Simulation summary

Within r2SCAN meta-GGA, ordered Zn0.25Cd0.25Hg0.5Se0.25Te0.75 in Pmm2 is found to have a heat of formation of -0.39 eV atom⁻¹.
YScB4 in Pmmm (1 + 1 superlattice) was studied in vdW-DF2, where its heat of formation equals -0.60 eV atom⁻¹.
Within PET-OMat-S (machine-learned potential), ordered In0.25Al0.75Sb0.75As0.25 in P3m1 is found to have a heat of formation of -0.17 eV atom⁻¹.
Ca1 Ir1 La1 in I4mm was studied in rSCAN, where its heat of formation equals -0.48 eV atom⁻¹.
Within WC, Ag1 In1 Sc2 in Pmmm is found to have a heat of formation of -0.43 eV atom⁻¹.
Within PET-OMat-S (machine-learned potential), ordered Cd0.5Zn0.5S0.75Se0.25 in Pm is found to have a heat of formation of -0.70 eV atom⁻¹.
Ca2AuPd in Fm-3m was studied in PET-OMat-S (machine-learned potential), where its heat of formation equals -0.74 eV atom⁻¹.
Within DFT (PBEsol), Al2 O5 Si1 in Cmcm is found to have a heat of formation of -2.93 eV atom⁻¹. In the lab, Al2 O5 Si1 (sillimanite, Pnma) shows a formation enthalpy of -2586.4 kJ/mol (298 K).
Within N12, As1 Ga1 in P63/mmc is found to have a heat of formation of -0.02 eV atom⁻¹. As measured, As1 Ga1 (F-43m) has a formation enthalpy of -17 kcal/mol, or -0.369 eV/atom (298 K).
Within DFT-LDA, Al2 Mg1 Pt2 Y1 in P-3m1 is found to have a heat of formation of -0.99 eV atom⁻¹.
Ag2 Cu1 Ta1 Te4 in P-42m was studied in r2SCAN meta-GGA, where its heat of formation equals -0.30 eV atom⁻¹.
Within DFT (PBEsol), In4 Ir1 La2 Pd1 in Amm2 is found to have a heat of formation of -0.64 eV atom⁻¹.
Within r2SCAN meta-GGA, MgPdGa in P-6m2 is found to have a heat of formation of -0.56 eV atom⁻¹.
Within HSE06 hybrid DFT, Cu2SiS2Se in Imm2 is found to have a heat of formation of -0.54 eV atom⁻¹.
Within HSE06 hybrid DFT, Pt3 V2 Zn1 in P4/mmm (remark: doubtful: it includes the strain energy of another functional's geometry) is found to have a heat of formation of -0.68 eV atom⁻¹.
Hf6 O1 in P-31m was studied in r2SCAN meta-GGA, where its heat of formation equals -0.88 eV atom⁻¹.
YSc3Al4Sn4 in Cm was studied in DFT-LDA (remark: doubtful: it includes the strain energy of another functional's geometry), where its heat of formation equals -0.47 eV atom⁻¹.
Cl1 I5 In2 K1 Y1 in P1 was studied in BEEF-vdW, where its heat of formation equals -1.38 eV atom⁻¹.
Within DFT (PBEsol), Bi1 Br1 Ca4 Cl1 P1 in P2/m is found to have a heat of formation of -1.48 eV atom⁻¹.
Within AM05, Al1 Ga1 In1 P3 in P63mc (remark: doubtful: it includes the strain energy of another functional's geometry) is found to have a heat of formation of -0.35 eV atom⁻¹.
Within DFT (PBEsol), Mg3Sc6Hf2Ti in Cmmm (remark: doubtful: it relaxed to a cell whose proportions differ from the given one's by over 8%) is found to have a heat of formation of -0.02 eV atom⁻¹.
Within r²SCAN-L, Al2 Sc1 Si2 in P-3m1 is found to have a heat of formation of -0.31 eV atom⁻¹.
Ag1 Au6 Li1 in Cmmm was studied in MS-B86bl (remark: doubtful: it includes the strain energy of another functional's geometry), where its heat of formation equals -0.20 eV atom⁻¹.
Within AM05, HfCuNiAl in P63mc is found to have a heat of formation of -0.49 eV atom⁻¹.
PtNiSe4 in P2/m was studied in r²SCAN+D3(BJ), where its heat of formation equals -0.37 eV atom⁻¹.
BaAl2H2 in P-3m1 was studied in mBEEF, where its heat of formation equals -0.43 eV atom⁻¹.
InSbO2 in R-3m was studied in DFT-LDA, where its heat of formation equals -1.36 eV atom⁻¹.
Mo2 Nb4 Ti3 in P-3m1 was studied in HSE06 hybrid DFT (remark: doubtful: it includes the strain energy of another functional's geometry), where its heat of formation equals 0.00 eV atom⁻¹.
Within r²SCAN+rVV10, W2Si in P-3m1 is found to have a heat of formation of 0.21 eV atom⁻¹.
Within PET-OMAD-S (machine-learned potential), KNaTeCl6 in P312 is found to have a heat of formation of -1.23 eV atom⁻¹.
Within DFT (PBEsol), Au3 Sr1 Zn2 in P6/mmm is found to have a heat of formation of -0.46 eV atom⁻¹.
Within r2SCAN meta-GGA, ordered SrHf0.5Zr0.5O3 in Pm is found to have a heat of formation of -3.46 eV atom⁻¹.